Simulation summary

wurtzite-structure GaN containing 12.5 at.% calcium and 12.5 at.% zirconium relative to total cations, stress-free, one quasi-random Ga36Ca6Zr6N48 cell by HSE06 (remark: not checked against measurements) → longitudinal sound speed along c at open circuit 6.92 km/s
normal spinel Al2MgO4, Na_i, with the pure elements as reservoirs by HSE06 (remark: a lower state may be missing; not checked against measurements) → formation energy with Fermi level in mid gap 2.43 eV, most stable charge with Fermi level in mid gap 1 e, formation energy with Fermi level at valence band top (charge +1) -1.17 eV
amorphous phase of Zn2SiO4, reaction Si-O + H2O → Si-OH + H-O of one molecule with one Si-O bond, at one 1.65 Å bond picked as typical, with the attacked Si bonded to 4 O, and the leaving O to 1 Si and 2 Zn at angles of 117° and 134° to the bond by r2SCAN+rVV10 (remark: a learned potential made the glass; other bonds change too) → zero-point correction to the energy of the molecule beside the bond before it reacts (relative to the free gas and the empty glass) 0.10 eV, zero-point correction to the reaction energy (from the free gas and the empty glass) 0.10 eV
atomic Cl adsorbed on W(110), with half a layer of O in threefold hollows (2×1), coverage 0.88 per nm² by rev-vdW-DF2 → shortest bond from adsorbate Cl to surface W 2.48 Å
Cu (111), bare, reaction HCOOH → O2CH* + H* (by O-H scission), 0.88 nm² cell by r2SCAN+rVV10 (remark: not checked against measurements) → reaction energy (from the separated reactants to the adsorbed products) -1.17 eV
gaseous P(iPr)Cl2, name: dichloro(isopropyl)phosphine by CCSD(T)//ωB97X-D3(BJ) (remark: not checked against measurements) → adiabatic ionization energy 8.84 eV, adiabatic electron affinity 0.94 eV, anion vertical detachment energy 3.08 eV
reaction Ni(tmeda)Cl2* + SiCl3* → Ni(tmeda)Cl* + SiCl4* on Si-terminated NiSi2(111), tmeda: tetramethylethylenediamine by rev-vdW-DF2 (remark: this method missed its lab check; close to its periodic image, so may depend on the cell's size; the path may rise further; only an estimate, as no saddle converged) → activation barrier from the separately adsorbed reactants 0.51 eV
gaseous Hf(OMe)4(AsH3) by PBE0-D3(BJ) → dipole moment 0.55 D, HOMO energy -7.47 eV, calculated HOMO-LUMO gap 7.04 eV, zero-point energy 493.4 kJ/mol, standard entropy at 298 K 646 J/(mol K), harmonic wavenumber of the strongest infrared band 1226 cm-1
splitting of chemisorbed CH3CH into adsorbed CH2CH and a hydrogen adatom on Al-terminated Al3Ta(110) by harmonic transition-state theory on optB88-vdW//rev-vdW-DF2 (remark: the same calculation in rev-vdW-DF2 missed its lab check on barriers) → log10 of the forward rate constant in s⁻¹ (200 °C) 0.3, log10 of the forward rate constant in s⁻¹ (300 °C) 2.5, log10 of the forward rate constant in s⁻¹ (400 °C) 4.0, log10 of the backward rate constant in s⁻¹ (300 °C, per site at unit coverages) 7.9
SiO2 layer on the 4H-SiC(11-20) surface, Si atom (bonded to 3 O at 1.62 to 1.65 Å and 1 C at 1.84 Å; 0.6 Å into the amorphous SiO2 from the interface) in a stack by r2SCAN ΔSCF on HSE06 geometries (remark: atoms' shifts narrowly missed their lab check; one small model of the interface; the frozen core made Si's shifts 12% too large in test molecules; includes this model's interface dipole) → core-level Si 2p binding-energy shift (relative to the mean line inside the 4H-SiC) 1.75 eV
first reaction intermediate formed when the HF2⁻ ion cleaves the Si-Ge bond of SiF3-GeH3 (a model cluster for SiGe) in aqueous solution, 3 further explicit waters, etchant at 1 mol/L, associative path; at this point: adduct by ωB97M-V/SMD//B3LYP-D4 → Si-Ge Wiberg bond order (bond to the leaving group) 0.88, intrinsic atomic orbital charge on the central Si 1.72 e, intrinsic atomic orbital charge on the leaving Ge 0.11 e
clean α-Al2O3(0001), surface Al atom (bonded to 3 O, and to Cl of the adsorbate; 0.2 Å above the adsorbate-free surface's top heavy atom) beside intact adsorbed SiCl4, coverage 0.73 per nm² by r2SCAN ΔSCF on r2SCAN+rVV10 geometries (remark: its lab check passed, but had no case like this; its calibration, in a metal, may not carry over; at best metastable, as a reacted form is lower) → core-level Al 2p3/2 binding energy (from the vacuum level of the adsorbate-free surface, calibrated to one measured line) 78.81 eV
(Hf, C)-codoped AlN in the layered hexagonal structure (buckling fixed at zero, 8.33% cation and 8.33% anion substitution, respectively), stress-free, one quasi-random Al44Hf4C4N44 cell by r2SCAN+rVV10 → effective coordination number of Al 4.5, mean bond length of Al 1.958 Å, effective coordination number of Hf 4.8, mean bond length of Hf 2.099 Å, effective coordination number of N 4.5, mean bond length of N 1.964 Å
polar orthorhombic (Pca21) Hf0.5Zr0.5O2 with Ga on 3.12% of the cation sites and Ta on 3.12% of the cation sites, stress-free, one quasi-random Hf15Zr15GaTaO64 cell, uniform polarization reversal with the polar and spacer layers swapping roles by LDA (remark: not checked against measurements) → energy of the reversed state relative to the start, with the dopants left in place -1.0 meV per formula unit, spontaneous polarization (half the charge switched along c) 55.0 μC/cm²
the gas-phase dissociation W(CO)4(N2)⁺ → W(CO)4⁺ + N2 by ωB97M-V//ωB97X-D3(BJ) (remark: not checked against measurements; far from the other functionals) → dissociation energy at 0 K 1.09 eV
β-phase Si3N4(0001) covered by 6.0 OH and 6.0 NH per nm², reaction O-H* + Hf(MeCp)2Me(OMe) → O-Hf(MeCp)2(OMe)* + CH4 (Hf(MeCp)2Me(OMe) = methoxo(methyl)bis(methylcyclopentadienyl)hafnium), 1.50 nm² cell by ωB97M-V//r2SCAN+rVV10 (remark: not checked against measurements; the slab has a lower form) → reaction energy (from the separated reactants to the adsorbed products) -2.68 eV, reaction energy (from the separated reactants to the separated products) -2.49 eV, reaction energy (from the separated reactants to the separated products, with the surface annealed) -2.62 eV, desorption energy of the gaseous product 0.19 eV
CoSi2 (space group Fm-3m), Cu_Si by r2SCAN (remark: not checked against measurements) → formation energy relative to that of Cu's most stable site (extreme Co-rich limit, where a native defect costs no energy) 0.89 eV, formation energy relative to that of Cu's most stable site (extreme Si-rich limit, where a native defect costs no energy) 2.30 eV, formation energy relative to that of Cu's most stable site (chemical potentials midway between their two extremes) 1.60 eV
monoclinic β-Ga2O3 (C2/m) with 2.78% of the O atoms replaced by Cl (1.6×10²¹ cm⁻³), periodic array of neutral dopants, site beside 3 Ga (1 of them tetrahedral), at the undoped r2SCAN lattice, site symmetry m by r2SCAN (remark: not checked against measurements) → change from spin-orbit coupling in the Fermi level's depth in the band (undoped host with as many electrons in rigid bands) 0.000 eV
hydrogenated amorphous silicon carbide (a-SiC:H, 42 at.% H, Si40C44H60 cell), reaction Si-C + H2O → Si-OH + H-C of one molecule with one Si-C bond, at one 1.91 Å bond picked for a low product, with the attacked Si bonded to 1 H and 3 C, and the leaving C to 1 H and 3 Si at angles of 101°, 103° and 131° to the bond, at the transition state by r2SCAN+rVV10 (remark: the glass is a bond-switching model) → imaginary wavenumber with the rest of the glass held still 276 cm-1, distance from the attacked Si to the leaving C 2.66 Å, distance from the attacked Si to the molecule's O 1.92 Å, distance from the molecule's O to the transferred H 1.02 Å, distance from the leaving C to the transferred H 1.79 Å
the gas-phase dissociation SbOCl3 → SbOCl2 + Cl by r2SCAN-D4//ωB97X-D3(BJ) (remark: not checked against measurements) → bond dissociation energy at 0 K 2.63 eV
C at the asymmetric 31° grain boundary (-5 -3 4)/(-3 2 1) in θ-CuAl2, lowest arrangement found, 1.81 solute atoms per nm² by r2SCAN (remark: not checked against measurements) → segregation energy from its most stable site in bulk CuAl2 (negative if bound) (mean per solute atom) -0.80 eV
dissociative electron capture by gaseous Si2H5Cl to form the SiH2Cl⁻ anion and neutral SiH3, parent molecule: chlorodisilane by B2GP-PLYP-D3(BJ)//ωB97X-D3(BJ) (remark: not checked against measurements) → thermochemical threshold energy at 0 K 1.47 eV
gaseous AsO(OH)2, name: dihydroxooxoarsenic by ωB97M-V//ωB97X-D3(BJ) (remark: spin-contaminated) → O 2p share of the orbital emptied by vertical ionization 72 %, As 4s share of the orbital emptied by vertical ionization 13 %, As 4p share of the orbital emptied by vertical ionization 10 %, root-mean-square radius of the orbital emptied by vertical ionization 1.6 Å
bare Ru(0001), tricarbonyl(1,3-cyclohexadiene)ruthenium adsorbed on a full inhibitor layer of trimethoxy(propyl)silane (bound by Si(nPr)(OMe)3 → SiC6H15O3* + ½ H2; 1.9 per nm²), 1.57 nm² cell by rev-vdW-DF2//r2SCAN+rVV10 (remark: not checked against measurements; it binds more strongly between the inhibitors) → molecular adsorption energy (negative if bound) -0.58 eV